Calculated properties

r2SCAN run on CuCNS (P63mc, no. 186) finished: frequency of the lowest Γ-point optical mode (negative values denote imaginary frequencies) = 26.53 cm^-1, average ε∞ = 4.587, n∞ (orientational average) = 2.142, linear birefringence (e-ray index minus o-ray index) = 0.562
r2SCAN run on high-temperature tetragonal niobium oxide phosphate finished: frequency of the lowest Γ-point optical mode (negative values denote imaginary frequencies) = -27.54 cm^-1